Simulation summary

tetragonal NiRh3Ag2Cu6 (space group I4mm) by SevenNet-0 (machine-learned potential) -> incompressibility 158 GPa
monoclinic gallium(III) telluride (Ga2Te3) (space group Cm), neutral Va(Te) defect (2-fold site), 35-atom cell by PBE0-1/3 -> calculated maximum gap around the Fermi energy 2.227 eV, calculated occupied-unoccupied gap 2.227 eV [experiment: undoped Ga2Te3 (sphalerite, F-43m): band gap 1.35 eV (298 K)]